Computed values

According to DFT (r2SCAN), LaCo4Ga (P-6m2) has a states at the Fermi level per eV per atom of its element (La 5d) of 0.39, a states at the Fermi level per eV per atom of its element (La 4f) of 0.091, a states at the Fermi level per eV per atom of its element (Co 3d) of 1.02, a states at the Fermi level per eV per atom of its element (Ga 4s) of 0.046 and a states at the Fermi level per eV per atom of its element (Ga 4p) of 0.39.
At the DFT (r2SCAN) level, Ni2Pt (C2/m) shows a states at the Fermi level per eV per atom of its element (Ni 3d) of 1.14 and a states at the Fermi level per eV per atom of its element (Pt 5d) of 0.52.
At the DFT (r2SCAN) level, Pt6Ga8Al (R-3) shows a states at the Fermi level per eV per atom of its element (Pt 5d) of 0.13, a states at the Fermi level per eV per atom of its element (Ga 4s) of 0.10, a states at the Fermi level per eV per atom of its element (Ga 4p) of 0.13 and a states at the Fermi level per eV per atom of its element (Al 3p) of 0.16.
At the DFT (r2SCAN) level, Ta3Ir4Zn (P4/mmm) shows a states at the Fermi level per eV per atom of its element (Ta 5d) of 1.08, a states at the Fermi level per eV per atom of its element (Ir 5d) of 0.46 and a states at the Fermi level per eV per atom of its element (Zn 3d) of 0.016.
According to DFT (r2SCAN), CeMgPd5P2 (P4/mmm) has a states at the Fermi level per eV per atom of its element (Ce 5d) of 0.33, a states at the Fermi level per eV per atom of its element (Ce 4f) of 0.29, a states at the Fermi level per eV per atom of its element (Pd 4d) of 0.16 and a states at the Fermi level per eV per atom of its element (P 3p) of 0.16.
At the DFT (r2SCAN) level, CoNiPt (I4mm, No. 107) shows a states at the Fermi level per eV per atom of its element (Co 3d) of 0.89, a states at the Fermi level per eV per atom of its element (Ni 3d) of 0.69 and a states at the Fermi level per eV per atom of its element (Pt 5d) of 0.38.
At the DFT (r2SCAN) level, YMg2Pd4In (R-3m, No. 166) shows a states at the Fermi level per eV per atom of its element (Y 4d) of 0.62, a states at the Fermi level per eV per atom of its element (Pd 4d) of 0.19, a states at the Fermi level per eV per atom of its element (In 5s) of 0.059 and a states at the Fermi level per eV per atom of its element (In 5p) of 0.62.
According to DFT (r2SCAN), Mn3Co20B6 (Fm-3m, No. 225) has a states at the Fermi level per eV per atom of its element (Mn 3d) of 0.35, a states at the Fermi level per eV per atom of its element (Co 3d) of 0.87 and a states at the Fermi level per eV per atom of its element (B 2p) of 0.27.
At the r2SCAN+rVV10 level, NbTe3 (Cmcm, No. 63) shows a states at the Fermi level per eV per atom of its element (Nb 4d) of 0.51, a states at the Fermi level per eV per atom of its element (Te 5s) of 0.017 and a states at the Fermi level per eV per atom of its element (Te 5p) of 0.35.
According to DFT (r2SCAN), La6Ir3Ge (P2_1/m, No. 11) has a states at the Fermi level per eV per atom of its element (La 5d) of 0.66, a states at the Fermi level per eV per atom of its element (La 4f) of 0.063, a states at the Fermi level per eV per atom of its element (Ir 5d) of 0.098, a states at the Fermi level per eV per atom of its element (Ge 4s) of 0.010 and a states at the Fermi level per eV per atom of its element (Ge 4p) of 0.31.
According to DFT (r2SCAN), Mg4PdGa3 (Pmm2, No. 25) has a states at the Fermi level per eV per atom of its element (Pd 4d) of 0.16, a states at the Fermi level per eV per atom of its element (Ga 4s) of 0.068 and a states at the Fermi level per eV per atom of its element (Ga 4p) of 0.45.
According to DFT (r2SCAN), LaNiRhSnP (P4/nmm, No. 129) has a states at the Fermi level per eV per atom of its element (La 5d) of 0.66, a states at the Fermi level per eV per atom of its element (La 4f) of 0.11, a states at the Fermi level per eV per atom of its element (Ni 3d) of 0.62, a states at the Fermi level per eV per atom of its element (Rh 4d) of 0.58, a states at the Fermi level per eV per atom of its element (Sn 5s) of 0.079 and a states at the Fermi level per eV per atom of its element (Sn 5p) of 0.30.